Relaxed structures from a DFT study of these cases:
- bis(acetylacetonato)dicarbonylruthenium adsorbed on amorphous Al2O3 with 7.2 OH per nm²
- the reaction O-H* + Ru(acac)2(CO)2 → O-Ru(acac)(CO)2* + Hacac (Ru(acac)2(CO)2 = bis(acetylacetonato)dicarbonylruthenium) on amorphous Al2O3 with 7.2 OH per nm²
- the reaction Ru(acac)2(CO)2 → Ru(acac)2(CO)* + CO (Ru(acac)2(CO)2 = bis(acetylacetonato)dicarbonylruthenium) on amorphous Al2O3 with 7.2 OH per nm²

They can include metastable forms and reference structures, such as a clean host or a free molecule. Learned potentials proposed many of the starting structures, and made any amorphous part.

A slab (Al72C12H42O128Ru), relaxed in r2SCAN+rVV10 with the first 104 atoms held:
255
Lattice="14.9465 0 0 -0.4733 14.8365 0 0 0 35" pbc="T T F"
H 10.179 3.767 6
H 2.469 11.185 6
H 1.038 0.044 6.198
H 8.275 7.462 6.198
H 3.041 3.541 6.731
H 10.277 10.959 6.731
O 0.355 0.411 6.761
O 10.582 3.503 6.828
O 7.592 7.829 6.761
O 2.872 10.921 6.828
H 12.92 3.476 7.071
H 5.21 10.894 7.071
O 3.419 3.941 7.52
O 10.655 11.36 7.52
H 5.532 0.909 7.611
H 12.769 8.327 7.611
O 12.959 4.206 7.703
H 6.51 6.627 7.696
O 5.249 11.624 7.703
H 13.746 14.045 7.696
O 0.908 3.279 7.923
O 9.609 5.759 7.856
O 8.144 10.697 7.923
O 1.899 13.177 7.856
O 2.869 1.349 8.008
O 5.553 1.782 8.013
O 10.106 8.767 8.008
O 12.79 9.2 8.013
O 9.796 0.95 8.106
Al 0.861 1.464 8.097
Al 9.611 2.621 8.104
O 7.967 3.343 8.13
Al 11.228 4.802 8.081
O 2.086 8.368 8.106
Al 8.097 8.882 8.097
Al 1.901 10.039 8.104
O 0.257 10.761 8.13
Al 3.518 12.22 8.081
O 6.422 5.827 8.281
O 13.659 13.245 8.281
Al 8.092 5.105 8.485
Al 0.382 12.523 8.485
Al 4.02 2.601 8.626
O 11.853 6.381 8.639
Al 11.257 10.019 8.626
O 4.143 13.8 8.639
O 14.058 1.818 8.656
O 6.348 9.236 8.656
Al 2.06 4.405 8.78
Al 10.14 7.227 8.85
Al 9.296 11.824 8.78
Al 2.43 14.646 8.85
Al 14.329 3.702 8.858
Al 6.62 11.12 8.858
O 3.364 5.818 9.201
O 10.6 13.236 9.201
Al 6.812 2.434 9.336
O 10.482 3.667 9.326
Al 14.048 9.853 9.336
O 2.772 11.086 9.326
Al 10.332 0.011 9.432
O 1.192 0.202 9.424
Al 2.622 7.429 9.432
O 8.428 7.62 9.424
O 5.396 3.583 9.509
O 0.506 5.039 9.528
Al 5.085 5.312 9.5
O 12.633 11.001 9.509
O 7.743 12.458 9.528
Al 12.322 12.73 9.5
O 2.82 3.28 9.972
O 10.057 10.698 9.972
Al 12.64 7.015 10.114
Al 4.93 14.433 10.114
O 6.635 0.832 10.174
Al 13.199 1.684 10.16
O 8.344 5.219 10.245
O 13.872 8.251 10.174
Al 5.489 9.102 10.16
O 0.634 12.638 10.245
O 11.574 0.961 10.329
O 3.864 8.38 10.329
O 13.266 3.426 10.36
O 5.556 10.844 10.36
O 3.74 0.205 10.503
O 10.977 7.623 10.503
O 8.234 2.634 10.619
O 0.524 10.052 10.619
Al 7.493 6.852 10.739
O 1.411 7.275 10.674
Al -0.216 14.27 10.739
O 8.648 14.694 10.674
Al 9.451 3.925 10.782
Al 1.741 11.344 10.782
O 5.783 6.028 10.955
O 13.02 13.446 10.955
O 13.334 5.786 11.122
O 5.624 13.205 11.122
Al 0.322 5.853 11.183
Al 7.559 13.271 11.183
O 14.385 0.993 11.252
O 6.675 8.411 11.252
Al 7.978 1.094 11.604
Al 0.268 8.512 11.604
Al 2.663 3.553 11.646
Al 9.895 10.969 11.639
Al 12.519 4.327 11.718
Al 4.798 11.749 11.699
O 10.712 4.472 11.953
O 2.993 11.88 11.956
Al 2.939 0.41 12.088
Al 11.049 0.928 12.08
Al 10.169 7.821 12.086
Al 3.337 8.331 12.083
O 1.128 4.377 12.197
O 8.61 6.937 12.218
O 8.358 11.791 12.188
O 0.908 14.348 12.216
O 4.006 4.338 12.513
O 11.238 11.757 12.492
O 9.55 1.703 12.566
O 2.819 2.096 12.575
O 0.149 6.922 12.612
O 1.841 9.122 12.564
O 10.067 9.514 12.576
O 7.378 14.338 12.62
O 12.366 2.049 12.658
Al 5.189 5.753 12.691
O 13.852 9.105 12.748
O 4.649 9.456 12.668
Al 12.416 13.172 12.68
O 6.638 1.698 12.775
Al 13.957 1.239 12.897
Al 6.246 8.658 12.896
O 3.722 6.916 13.067
O 10.957 14.341 13.053
O 11.346 7.159 13.197
O 3.666 14.608 13.183
O 6.648 4.775 13.336
O 13.868 12.186 13.325
O 12.717 4.544 13.535
O 6.232 7.071 13.535
O 4.985 11.947 13.511
O 13.463 14.483 13.53
Al 7.822 6.298 13.729
Al 0.104 13.704 13.713
Al 5.417 0.793 13.782
Al 6.652 3.114 13.841
Al 10.877 4.917 13.819
Al 12.644 8.187 13.77
Al 13.871 10.518 13.803
Al 3.12 12.281 13.812
Al 0.678 3.843 13.878
Al 7.909 11.269 13.867
O 14.501 2.497 13.961
O 6.771 9.932 13.96
Al 10.898 10.842 14.029
Al 3.67 3.439 14.06
Al 9.488 2.075 14.308
Al 0.325 6.869 14.313
Al 1.768 9.469 14.307
O 1.394 12.579 14.35
Al 7.567 14.307 14.324
Al 12.549 2.805 14.443
O 9.132 5.192 14.361
O 5.061 2.456 14.507
O 10.796 3.201 14.523
O 12.291 9.867 14.486
Al 4.845 10.204 14.454
O 3.084 10.59 14.546
H 0.959 11.647 14.643
H 8.725 4.286 14.67
O 8.081 2.937 14.805
O 2.055 3.113 14.792
O 0.122 5.201 14.823
O 0.365 10.365 14.764
O 9.282 10.554 14.775
O 7.337 12.629 14.804
O 1.307 0.027 14.947
O 9.488 0.344 14.874
O 3.943 5.087 14.932
Al 3.479 6.978 14.939
O 13.622 7.227 14.886
O 1.769 7.752 14.868
O 11.15 12.504 14.895
Al 10.724 14.402 14.92
O 5.905 14.637 14.92
O 8.552 7.471 14.956
Al 5.448 12.856 15.088
O 12.287 1.094 15.157
Al 13.195 5.439 15.242
O 4.589 8.508 15.175
O 3.673 13.161 15.348
O 11.408 5.758 15.39
Al 8.781 9.075 15.649
Al 1.523 1.632 15.651
O 13.108 3.721 15.938
H 3.948 5.042 15.906
Al 9.9 6.562 15.882
O 5.406 11.206 15.94
H 11.153 12.432 15.864
Al 2.141 13.912 15.87
H 12.578 1.014 16.074
H 4.836 8.413 16.104
O 10.319 8.352 16.299
H 6.218 10.826 16.336
H 13.471 11.785 16.266
O 3.02 0.857 16.368
H 13.901 3.33 16.358
O 3.516 6.711 16.708
O 10.784 14.099 16.692
O 0.346 2.178 16.806
O 7.619 9.634 16.818
H 10.984 8.747 16.876
H 3.653 1.168 17.015
H 2.835 7.13 17.241
H 3.278 10.072 17.174
H 10.179 14.592 17.246
O 13.807 5.988 17.263
C 13.268 11.873 17.336
O 1.486 13.24 17.315
O 9.229 5.98 17.357
H 7.38 9.028 17.522
H 1.588 12.309 17.515
H 12.39 12.498 17.494
H 0.196 1.654 17.594
H 9.389 5.08 17.636
H 14.148 12.367 17.756
C 14.162 6.872 17.925
O 14.201 9.817 17.929
C 13.137 10.511 17.938
H 4.016 8.834 18.192
C 3.468 9.778 18.211
H 11.069 10.774 18.347
C 11.904 10.095 18.473
O 1.526 8.527 18.575
H 4.072 10.556 18.671
C 2.158 9.585 18.914
H 9.919 7.762 19.137
Ru 14.516 8.195 19.136
C 11.667 8.958 19.262
H 9.584 9.47 19.494
O 12.532 8.115 19.67
C 10.264 8.643 19.69
C 1.752 10.557 19.835
H 2.431 11.385 19.985
C 0.025 6.872 20.379
O 14.61 9.682 20.564
C 0.587 10.558 20.606
H 10.253 8.389 20.75
O 0.307 6.069 21.142
H 14.343 12.141 21.366
C 0.353 11.664 21.59
H 1.145 12.409 21.572
H 0.27 11.242 22.594

A slab (Al72C12H42O128Ru), relaxed in r2SCAN+rVV10 with the first 104 atoms held:
255
Lattice="14.9465 0 0 -0.4733 14.8365 0 0 0 35" pbc="T T F"
H 10.179 3.767 6
H 2.469 11.185 6
H 1.038 0.044 6.198
H 8.275 7.462 6.198
H 3.041 3.541 6.731
H 10.277 10.959 6.731
O 0.355 0.411 6.761
O 10.582 3.503 6.828
O 7.592 7.829 6.761
O 2.872 10.921 6.828
H 12.92 3.476 7.071
H 5.21 10.894 7.071
O 3.419 3.941 7.52
O 10.655 11.36 7.52
H 5.532 0.909 7.611
H 12.769 8.327 7.611
O 12.959 4.206 7.703
H 6.51 6.627 7.696
O 5.249 11.624 7.703
H 13.746 14.045 7.696
O 0.908 3.279 7.923
O 9.609 5.759 7.856
O 8.144 10.697 7.923
O 1.899 13.177 7.856
O 2.869 1.349 8.008
O 5.553 1.782 8.013
O 10.106 8.767 8.008
O 12.79 9.2 8.013
O 9.796 0.95 8.106
Al 0.861 1.464 8.097
Al 9.611 2.621 8.104
O 7.967 3.343 8.13
Al 11.228 4.802 8.081
O 2.086 8.368 8.106
Al 8.097 8.882 8.097
Al 1.901 10.039 8.104
O 0.257 10.761 8.13
Al 3.518 12.22 8.081
O 6.422 5.827 8.281
O 13.659 13.245 8.281
Al 8.092 5.105 8.485
Al 0.382 12.523 8.485
Al 4.02 2.601 8.626
O 11.853 6.381 8.639
Al 11.257 10.019 8.626
O 4.143 13.8 8.639
O 14.058 1.818 8.656
O 6.348 9.236 8.656
Al 2.06 4.405 8.78
Al 10.14 7.227 8.85
Al 9.296 11.824 8.78
Al 2.43 14.646 8.85
Al 14.329 3.702 8.858
Al 6.62 11.12 8.858
O 3.364 5.818 9.201
O 10.6 13.236 9.201
Al 6.812 2.434 9.336
O 10.482 3.667 9.326
Al 14.048 9.853 9.336
O 2.772 11.086 9.326
Al 10.332 0.011 9.432
O 1.192 0.202 9.424
Al 2.622 7.429 9.432
O 8.428 7.62 9.424
O 5.396 3.583 9.509
O 0.506 5.039 9.528
Al 5.085 5.312 9.5
O 12.633 11.001 9.509
O 7.743 12.458 9.528
Al 12.322 12.73 9.5
O 2.82 3.28 9.972
O 10.057 10.698 9.972
Al 12.64 7.015 10.114
Al 4.93 14.433 10.114
O 6.635 0.832 10.174
Al 13.199 1.684 10.16
O 8.344 5.219 10.245
O 13.872 8.251 10.174
Al 5.489 9.102 10.16
O 0.634 12.638 10.245
O 11.574 0.961 10.329
O 3.864 8.38 10.329
O 13.266 3.426 10.36
O 5.556 10.844 10.36
O 3.74 0.205 10.503
O 10.977 7.623 10.503
O 8.234 2.634 10.619
O 0.524 10.052 10.619
Al 7.493 6.852 10.739
O 1.411 7.275 10.674
Al -0.216 14.27 10.739
O 8.648 14.694 10.674
Al 9.451 3.925 10.782
Al 1.741 11.344 10.782
O 5.783 6.028 10.955
O 13.02 13.446 10.955
O 13.334 5.786 11.122
O 5.624 13.205 11.122
Al 0.322 5.853 11.183
Al 7.559 13.271 11.183
O 14.385 0.993 11.252
O 6.675 8.411 11.252
Al 7.978 1.094 11.604
Al 0.268 8.512 11.604
Al 2.658 3.551 11.639
Al 9.9 10.971 11.646
Al 12.508 4.33 11.699
Al 4.809 11.746 11.718
O 10.703 4.461 11.956
O 3.002 11.891 11.953
Al 2.932 0.402 12.086
Al 11.046 0.913 12.083
Al 10.176 7.828 12.088
Al 3.34 8.347 12.08
O 1.121 4.373 12.188
O 8.618 6.93 12.215
O 8.365 11.795 12.196
O 0.901 14.355 12.218
O 4.001 4.339 12.492
O 11.243 11.756 12.513
O 9.551 1.704 12.565
O 2.83 2.096 12.576
O 0.142 6.92 12.62
O 1.84 9.122 12.566
O 10.056 9.515 12.575
O 7.386 14.34 12.612
O 6.615 1.686 12.747
O 12.359 2.038 12.667
Al 5.179 5.754 12.681
O 4.656 9.469 12.657
Al 12.426 13.171 12.691
O 13.875 9.117 12.775
Al 13.956 1.24 12.896
Al 6.246 8.657 12.897
O 3.72 6.923 13.053
O 10.959 14.334 13.067
O 11.377 7.191 13.183
O 3.636 14.576 13.197
O 6.631 4.767 13.325
O 13.885 12.193 13.336
O 12.694 4.529 13.512
O 6.227 7.065 13.53
O 5.008 11.963 13.535
O 13.469 14.49 13.536
Al 7.814 6.286 13.712
Al 0.113 13.717 13.73
Al 5.408 0.769 13.769
Al 6.634 3.099 13.803
Al 10.83 4.861 13.812
Al 12.654 8.212 13.782
Al 13.889 10.533 13.841
Al 3.167 12.337 13.819
Al 0.673 3.851 13.868
Al 7.915 11.262 13.877
O 14.481 2.514 13.96
Al 3.661 3.423 14.029
O 6.792 9.915 13.961
Al 10.907 10.857 14.059
Al 9.478 2.05 14.308
O 9.104 5.159 14.348
Al 0.332 6.889 14.325
Al 1.778 9.494 14.307
Al 7.562 14.287 14.313
Al 4.839 10.224 14.443
O 1.422 12.611 14.361
O 5.054 2.448 14.486
Al 12.555 2.786 14.454
O 10.794 3.171 14.546
O 12.298 9.875 14.507
O 3.086 10.62 14.522
H 8.67 4.23 14.642
H 1.015 11.704 14.669
O 8.073 2.944 14.764
O 2.045 3.135 14.775
O 0.1 5.21 14.804
O 0.371 10.355 14.806
O 9.292 10.531 14.792
O 7.359 12.619 14.822
O 9.479 0.334 14.868
O 3.914 5.086 14.894
Al 3.488 6.984 14.92
O 13.615 7.219 14.92
O 8.545 7.445 14.946
O 1.78 7.763 14.875
O 11.179 12.505 14.932
Al 10.716 14.396 14.939
O 5.913 14.645 14.886
O 1.316 0.053 14.955
Al 13.158 5.438 15.088
O 12.3 1.089 15.175
O 4.579 8.513 15.156
Al 5.486 12.857 15.241
O 11.383 5.744 15.347
O 3.699 13.177 15.391
Al 1.544 1.657 15.65
Al 8.759 9.05 15.651
O 13.116 3.789 15.94
H 3.918 5.014 15.864
Al 9.851 6.495 15.87
O 5.397 11.14 15.937
H 11.184 12.46 15.905
Al 2.19 13.98 15.883
H 12.552 0.993 16.102
H 4.882 8.429 16.068
O 3.08 0.933 16.303
H 13.927 3.408 16.336
H 6.221 4.353 16.263
O 10.255 8.276 16.37
H 6.191 10.749 16.359
O 3.551 6.679 16.692
O 10.754 14.127 16.708
O 0.38 2.216 16.817
O 7.579 9.594 16.804
H 3.745 1.327 16.882
H 10.888 8.588 17.016
H 10.999 2.65 17.175
H 2.958 7.183 17.249
H 10.076 14.55 17.242
C 6.03 4.444 17.335
O 9.195 5.82 17.314
O 6.103 13.404 17.264
O 1.52 13.399 17.358
H 0.146 1.613 17.526
H 9.302 4.89 17.515
H 5.153 5.069 17.5
H 7.438 9.076 17.598
H 1.659 12.492 17.628
H 6.914 4.939 17.746
O 6.97 2.392 17.931
C 5.904 3.083 17.941
C 6.461 14.286 17.929
H 11.735 1.414 18.198
C 11.187 2.358 18.214
H 3.836 3.342 18.354
C 4.672 2.665 18.479
O 9.246 1.106 18.577
H 11.789 3.138 18.674
C 9.876 2.166 18.914
H 2.691 0.332 19.141
Ru 7.289 0.772 19.14
C 4.439 1.528 19.269
H 2.356 2.039 19.512
O 5.307 0.687 19.676
C 3.037 1.21 19.699
C 9.466 3.142 19.829
H 10.141 3.973 19.974
C 7.278 14.285 20.381
O 7.381 2.261 20.565
C 8.3 3.142 20.601
H 3.03 0.949 20.758
O 7.559 13.484 21.146
H 7.091 4.706 21.371
H 8.837 5.014 21.537
C 8.062 4.253 21.579
H 8.011 3.839 22.588

A slab (Al72C12H42O128Ru), relaxed in r2SCAN+rVV10 with the first 104 atoms held:
255
Lattice="14.9465 0 0 -0.4733 14.8365 0 0 0 35" pbc="T T F"
H 10.179 3.767 6
H 2.469 11.185 6
H 1.038 0.044 6.198
H 8.275 7.462 6.198
H 3.041 3.541 6.731
H 10.277 10.959 6.731
O 0.355 0.411 6.761
O 10.582 3.503 6.828
O 7.592 7.829 6.761
O 2.872 10.921 6.828
H 12.92 3.476 7.071
H 5.21 10.894 7.071
O 3.419 3.941 7.52
O 10.655 11.36 7.52
H 5.532 0.909 7.611
H 12.769 8.327 7.611
O 12.959 4.206 7.703
H 6.51 6.627 7.696
O 5.249 11.624 7.703
H 13.746 14.045 7.696
O 0.908 3.279 7.923
O 9.609 5.759 7.856
O 8.144 10.697 7.923
O 1.899 13.177 7.856
O 2.869 1.349 8.008
O 5.553 1.782 8.013
O 10.106 8.767 8.008
O 12.79 9.2 8.013
O 9.796 0.95 8.106
Al 0.861 1.464 8.097
Al 9.611 2.621 8.104
O 7.967 3.343 8.13
Al 11.228 4.802 8.081
O 2.086 8.368 8.106
Al 8.097 8.882 8.097
Al 1.901 10.039 8.104
O 0.257 10.761 8.13
Al 3.518 12.22 8.081
O 6.422 5.827 8.281
O 13.659 13.245 8.281
Al 8.092 5.105 8.485
Al 0.382 12.523 8.485
Al 4.02 2.601 8.626
O 11.853 6.381 8.639
Al 11.257 10.019 8.626
O 4.143 13.8 8.639
O 14.058 1.818 8.656
O 6.348 9.236 8.656
Al 2.06 4.405 8.78
Al 10.14 7.227 8.85
Al 9.296 11.824 8.78
Al 2.43 14.646 8.85
Al 14.329 3.702 8.858
Al 6.62 11.12 8.858
O 3.364 5.818 9.201
O 10.6 13.236 9.201
Al 6.812 2.434 9.336
O 10.482 3.667 9.326
Al 14.048 9.853 9.336
O 2.772 11.086 9.326
Al 10.332 0.011 9.432
O 1.192 0.202 9.424
Al 2.622 7.429 9.432
O 8.428 7.62 9.424
O 5.396 3.583 9.509
O 0.506 5.039 9.528
Al 5.085 5.312 9.5
O 12.633 11.001 9.509
O 7.743 12.458 9.528
Al 12.322 12.73 9.5
O 2.82 3.28 9.972
O 10.057 10.698 9.972
Al 12.64 7.015 10.114
Al 4.93 14.433 10.114
O 6.635 0.832 10.174
Al 13.199 1.684 10.16
O 8.344 5.219 10.245
O 13.872 8.251 10.174
Al 5.489 9.102 10.16
O 0.634 12.638 10.245
O 11.574 0.961 10.329
O 3.864 8.38 10.329
O 13.266 3.426 10.36
O 5.556 10.844 10.36
O 3.74 0.205 10.503
O 10.977 7.623 10.503
O 8.234 2.634 10.619
O 0.524 10.052 10.619
Al 7.493 6.852 10.739
O 1.411 7.275 10.674
Al -0.216 14.27 10.739
O 8.648 14.694 10.674
Al 9.451 3.925 10.782
Al 1.741 11.344 10.782
O 5.783 6.028 10.955
O 13.02 13.446 10.955
O 13.334 5.786 11.122
O 5.624 13.205 11.122
Al 0.322 5.853 11.183
Al 7.559 13.271 11.183
O 14.385 0.993 11.252
O 6.675 8.411 11.252
Al 7.978 1.094 11.604
Al 0.268 8.512 11.604
Al 2.658 3.544 11.639
Al 9.907 10.949 11.643
Al 12.498 4.332 11.703
Al 4.801 11.738 11.701
O 10.723 4.496 11.932
O 2.992 11.88 11.957
Al 2.933 0.403 12.086
Al 11.039 0.922 12.078
Al 10.173 7.789 12.095
Al 3.332 8.338 12.083
O 1.129 4.375 12.183
O 8.59 6.98 12.237
O 8.372 11.775 12.192
O 0.903 14.339 12.222
O 3.989 4.33 12.504
O 11.249 11.737 12.502
O 9.553 1.712 12.577
O 2.793 2.089 12.571
O 0.156 6.919 12.617
O 1.827 9.121 12.574
O 4.635 9.483 12.64
O 10.136 9.489 12.576
O 7.378 14.339 12.617
O 12.356 2.048 12.661
Al 5.169 5.743 12.677
Al 12.417 13.155 12.681
O 6.626 1.7 12.764
O 13.834 9.094 12.756
Al 13.946 1.23 12.897
Al 6.226 8.665 12.888
O 10.962 14.327 13.041
O 3.683 6.913 13.066
O 11.343 7.079 13.229
O 3.66 14.608 13.183
O 13.864 12.164 13.347
O 6.593 4.769 13.377
O 12.73 4.56 13.522
O 6.161 7.064 13.474
O 4.983 11.96 13.513
O 13.461 14.473 13.533
Al 0.099 13.694 13.719
Al 5.42 0.789 13.773
Al 0.711 3.81 13.848
Al 7.777 6.329 13.763
Al 12.665 8.138 13.771
Al 13.861 10.497 13.84
Al 3.129 12.278 13.808
O 14.507 2.496 13.94
Al 6.655 3.106 13.851
Al 10.865 5.072 13.86
O 6.74 9.953 13.948
Al 7.912 11.262 13.876
Al 10.886 10.802 14.025
Al 3.68 3.435 14.052
O 9.111 5.204 14.189
Al 9.502 2.106 14.324
Al 0.406 6.865 14.307
Al 1.773 9.473 14.314
O 1.394 12.56 14.336
Al 7.578 14.318 14.321
Al 12.515 2.816 14.418
O 5.053 2.441 14.512
O 10.792 3.277 14.534
O 12.275 9.811 14.525
Al 4.859 10.226 14.463
O 3.093 10.581 14.549
H 8.759 4.357 14.583
H 0.976 11.669 14.661
O 8.056 2.885 14.834
O 2.069 3.101 14.793
O 0.193 5.185 14.808
O 0.343 10.303 14.812
O 9.265 10.487 14.755
O 7.351 12.636 14.798
O 9.506 0.341 14.858
O 3.931 5.079 14.924
Al 3.537 6.985 14.945
O 13.692 7.191 14.886
O 1.823 7.76 14.895
O 11.139 12.47 14.903
Al 10.724 14.392 14.902
O 5.91 14.641 14.917
O 1.312 0.013 14.958
O 12.265 1.115 15.133
Al 13.301 5.372 15.103
O 8.155 7.48 15.076
Al 5.459 12.865 15.087
O 4.656 8.528 15.179
O 3.675 13.164 15.342
O 11.581 5.765 15.486
Al 1.547 1.622 15.642
Al 8.707 9.002 15.646
H 5.398 8.244 15.727
O 13.182 3.706 15.92
H 4.034 5.012 15.889
O 5.414 11.234 15.949
H 11.155 12.435 15.876
Al 2.162 13.922 15.875
H 12.481 1.028 16.07
H 13.984 3.264 16.28
H 8.608 6.51 16.322
O 10.345 8.45 16.27
H 11.076 9.08 16.301
H 6.225 10.855 16.35
O 3.045 0.861 16.355
O 3.623 6.657 16.702
O 10.845 14.129 16.678
O 0.374 2.158 16.818
Al 10.911 6.756 16.762
O 7.644 9.718 16.845
H 3.754 1.207 16.896
H 14.61 8.779 17.01
O 9.233 6.228 17.057
O 9.741 2.213 17.204
H 10.176 14.562 17.208
H 3.558 7.406 17.294
O 1.479 13.237 17.297
H 0.088 1.491 17.445
O 12.369 7.693 17.472
H 1.681 12.329 17.517
C 9.495 3.261 17.598
H 7.422 9.189 17.613
H 0.656 7.479 17.739
C 13.479 7.171 17.819
C 14.68 8.054 17.821
C 13.573 5.828 18.224
O 11.252 5.504 18.265
H 12.148 2.977 18.393
H 14.546 5.412 18.445
O 6.276 4.247 18.463
C 7.399 4.477 18.51
Ru 9.195 4.832 18.534
C 12.448 5.056 18.502
H -0.244 8.607 18.766
C 12.571 3.7 19.095
H 13.61 3.443 19.288
O 9.043 6.555 19.673
H 11.984 3.636 20.013
O 9.523 3.73 20.246
C 9.072 6.612 20.941
H 9.708 8.631 21.102
H 7.971 8.413 21.177
C 9.467 4.196 21.433
C 8.922 7.992 21.509
C 9.242 5.523 21.807
H 10.626 2.635 22.305
H 8.892 2.411 22.434
C 9.687 3.157 22.496
H 8.966 8.004 22.595
H 9.235 5.734 22.866
H 9.704 3.585 23.495

A slab (Al72H28O122), relaxed in r2SCAN+rVV10 with the first 104 atoms held:
222
Lattice="14.9465 0 0 -0.4733 14.8365 0 0 0 35" pbc="T T F"
H 10.179 3.767 6
H 2.469 11.185 6
H 1.038 0.044 6.198
H 8.275 7.462 6.198
H 3.041 3.541 6.731
H 10.277 10.959 6.731
O 0.355 0.411 6.761
O 10.582 3.503 6.828
O 7.592 7.829 6.761
O 2.872 10.921 6.828
H 12.92 3.476 7.071
H 5.21 10.894 7.071
O 3.419 3.941 7.52
O 10.655 11.36 7.52
H 5.532 0.909 7.611
H 12.769 8.327 7.611
O 12.959 4.206 7.703
H 6.51 6.627 7.696
O 5.249 11.624 7.703
H 13.746 14.045 7.696
O 0.908 3.279 7.923
O 9.609 5.759 7.856
O 8.144 10.697 7.923
O 1.899 13.177 7.856
O 2.869 1.349 8.008
O 5.553 1.782 8.013
O 10.106 8.767 8.008
O 12.79 9.2 8.013
O 9.796 0.95 8.106
Al 0.861 1.464 8.097
Al 9.611 2.621 8.104
O 7.967 3.343 8.13
Al 11.228 4.802 8.081
O 2.086 8.368 8.106
Al 8.097 8.882 8.097
Al 1.901 10.039 8.104
O 0.257 10.761 8.13
Al 3.518 12.22 8.081
O 6.422 5.827 8.281
O 13.659 13.245 8.281
Al 8.092 5.105 8.485
Al 0.382 12.523 8.485
Al 4.02 2.601 8.626
O 11.853 6.381 8.639
Al 11.257 10.019 8.626
O 4.143 13.8 8.639
O 14.058 1.818 8.656
O 6.348 9.236 8.656
Al 2.06 4.405 8.78
Al 10.14 7.227 8.85
Al 9.296 11.824 8.78
Al 2.43 14.646 8.85
Al 14.329 3.702 8.858
Al 6.62 11.12 8.858
O 3.364 5.818 9.201
O 10.6 13.236 9.201
Al 6.812 2.434 9.336
O 10.482 3.667 9.326
Al 14.048 9.853 9.336
O 2.772 11.086 9.326
Al 10.332 0.011 9.432
O 1.192 0.202 9.424
Al 2.622 7.429 9.432
O 8.428 7.62 9.424
O 5.396 3.583 9.509
O 0.506 5.039 9.528
Al 5.085 5.312 9.5
O 12.633 11.001 9.509
O 7.743 12.458 9.528
Al 12.322 12.73 9.5
O 2.82 3.28 9.972
O 10.057 10.698 9.972
Al 12.64 7.015 10.114
Al 4.93 14.433 10.114
O 6.635 0.832 10.174
Al 13.199 1.684 10.16
O 8.344 5.219 10.245
O 13.872 8.251 10.174
Al 5.489 9.102 10.16
O 0.634 12.638 10.245
O 11.574 0.961 10.329
O 3.864 8.38 10.329
O 13.266 3.426 10.36
O 5.556 10.844 10.36
O 3.74 0.205 10.503
O 10.977 7.623 10.503
O 8.234 2.634 10.619
O 0.524 10.052 10.619
Al 7.493 6.852 10.739
O 1.411 7.275 10.674
Al -0.216 14.27 10.739
O 8.648 14.694 10.674
Al 9.451 3.925 10.782
Al 1.741 11.344 10.782
O 5.783 6.028 10.955
O 13.02 13.446 10.955
O 13.334 5.786 11.122
O 5.624 13.205 11.122
Al 0.322 5.853 11.183
Al 7.559 13.271 11.183
O 14.385 0.993 11.252
O 6.675 8.411 11.252
Al 7.978 1.094 11.604
Al 0.268 8.512 11.604
Al 2.662 3.554 11.642
Al 9.899 10.972 11.642
Al 12.512 4.328 11.701
Al 4.802 11.746 11.701
O 10.706 4.464 11.953
O 2.996 11.883 11.953
Al 2.94 0.412 12.088
Al 11.05 0.921 12.083
Al 10.178 7.83 12.088
Al 3.341 8.341 12.083
O 1.125 4.376 12.192
O 8.621 6.932 12.21
O 8.363 11.795 12.192
O 0.911 14.351 12.21
O 4.003 4.34 12.501
O 11.24 11.757 12.502
O 9.551 1.702 12.568
O 2.82 2.101 12.577
O 0.147 6.92 12.622
O 1.841 9.119 12.569
O 10.056 9.518 12.577
O 7.383 14.339 12.621
O 12.363 2.046 12.663
Al 5.187 5.751 12.688
O 4.653 9.469 12.659
Al 12.423 13.168 12.688
O 6.64 1.696 12.771
O 13.877 9.114 12.771
Al 13.955 1.241 12.898
Al 6.244 8.661 12.898
O 3.728 6.923 13.064
O 10.963 14.339 13.064
O 11.382 7.191 13.178
O 3.671 14.611 13.179
O 6.648 4.771 13.322
O 13.885 12.188 13.322
O 12.703 4.534 13.511
O 6.235 7.069 13.532
O 4.992 11.955 13.512
O 13.47 14.486 13.532
Al 7.823 6.293 13.711
Al 0.112 13.71 13.71
Al 5.425 0.789 13.783
Al 6.65 3.113 13.832
Al 10.841 4.871 13.809
Al 12.662 8.205 13.783
Al 13.887 10.53 13.832
Al 3.13 12.29 13.809
Al 0.684 3.842 13.872
Al 7.921 11.262 13.872
O 14.489 2.51 13.962
Al 3.672 3.432 14.045
O 6.776 9.932 13.96
Al 10.91 10.85 14.047
Al 9.486 2.059 14.311
O 9.113 5.168 14.346
Al 0.344 6.878 14.326
Al 1.778 9.476 14.312
O 1.402 12.585 14.342
Al 7.578 14.298 14.325
O 5.064 2.455 14.497
Al 12.558 2.796 14.46
O 10.8 3.18 14.533
O 12.301 9.872 14.498
Al 4.851 10.218 14.459
O 3.091 10.598 14.533
H 8.692 4.256 14.66
H 0.982 11.673 14.658
O 8.082 2.934 14.798
O 2.056 3.122 14.789
O 0.111 5.203 14.806
O 0.372 10.351 14.798
O 9.293 10.542 14.789
O 7.347 12.623 14.806
O 1.335 0.05 14.918
O 9.499 0.336 14.88
O 3.962 5.083 14.906
Al 3.51 6.983 14.935
O 13.629 7.218 14.919
O 8.573 7.469 14.919
O 1.794 7.753 14.881
O 11.203 12.502 14.908
Al 10.742 14.399 14.934
O 5.917 14.637 14.919
Al 13.166 5.439 15.095
Al 5.455 12.859 15.096
O 12.311 1.1 15.173
O 4.605 8.523 15.168
O 11.391 5.757 15.341
O 3.679 13.176 15.343
Al 1.53 1.641 15.654
Al 8.77 9.059 15.656
O 13.114 3.795 15.942
H 4.017 5.028 15.877
Al 9.866 6.519 15.863
O 5.404 11.216 15.942
H 11.25 12.45 15.88
Al 2.153 13.938 15.864
H 12.645 0.981 16.071
H 4.973 8.392 16.051
H 13.916 3.406 16.349
H 6.207 10.827 16.349
O 3.031 0.881 16.373
O 10.272 8.301 16.369
O 3.613 6.671 16.69
O 10.828 14.091 16.691
O 0.332 2.184 16.788
O 7.565 9.597 16.785
H 3.574 1.154 17.113
H 10.836 8.58 17.09
O 9.171 5.875 17.292
H 3.097 7.191 17.303
O 1.453 13.286 17.287
H 10.259 14.579 17.285
H 9.296 4.96 17.538
H 1.589 12.373 17.533
H 0.174 1.661 17.576
H 7.415 9.083 17.579
